Computed values

Calculations on Sc₃Ag₃Te₄Se₂ [#12] with DFT-r2SCAN yield a cell volume per atom of 25 Å^3/atom.
With BEEF-vdW, we obtain for HfNbPd [P4/nmm] a density of states N(E) averaged over approximately EF ± 0.2 eV of 0.753 states/eV per atom.
Calculations on a (110) slab of cesium rubidium iron fluoride Cs₂RbFeF₆ [#225] (d_slab = 13.0 Å) with DFT (LDA) yield an ionization potential (IP) of 5.3 eV.
Calculations on a neutral Ca vacancy in CaLa2Pd2 [P4/mbm] (30-atom cell, from the pure elements) with DFT-HSE06 (remark: doubtful: it includes the strain energy of another functional's geometry) yield a ΔEf of 1.0 eV.
With AM05, we obtain for an antimony-for-tin substitution (site 2 of 4) in intermetallic ZrMn₆AlSn₅ [#187] (doped with 20% antimony) a total spin moment per cell of 12.59 μB and a highest spin moment of any atom of 2.205 μB.
Calculations on a (112̄0) slab of calcium copper arsenide CaCu₂As₂ [#164] (d_slab = 8.0 Å) with DFT (LDA) (remark: doubtful: it includes the strain energy of another functional's geometry) yield a surface formation energy of 0.9 J m-2.
Calculations on La₄CoPd₃Ge₄N₄ [#121] with PET-OMat-S (machine-learned potential) yield a cell volume per atom of 17 Å^3/atom.
With r2SCAN-L, we obtain for HfSnO4 [Pmmm] a theoretical width of the largest electronic gap close to EF of 2.341 eV and a theoretical E_gap (HOMO-LUMO) of 2.341 eV.